La2MgIr2 (Immm)
functional: r2SCAN meta-GGA
resistivity × MFP, worst axis: 19.4 ×10⁻¹⁶ Ω m²

Ba2Pt3AgZn4 (P-4m2)
functional: r2SCAN meta-GGA
bare Drude plasma energy: 3.88 eV
minimum Drude plasma frequency over polarization directions: 2.99 eV
lowest plasmon energy: 19.89 eV
plasmonic FOM (−Re ε/Im ε) at 633 nm: 0.51
percentage of solar radiation absorbed by an opaque slab: 39 %
light transmittance τv of a 10 nm layer: 32 %

FeNi4Cu2 (C2/m)
functional: r2SCAN meta-GGA
average partial charge on iron by Bader partitioning: 0.50 e
average partial charge on nickel by Bader partitioning: -0.12 e
average partial charge on copper by Bader partitioning: -0.02 e

SrCuSn2Se4 (Cmcm)
functional: r²SCAN+rVV10
Re εr at 633 nm wavelength: 12
imaginary dielectric function ε2(633 nm): 3.5